DFT results

We ran r2SCAN on a (102) slab of tetragonal Cu$_{2}$Se [P4$_{3}$2$_{1}$2] and found that its ionization energy is 4.60 eV.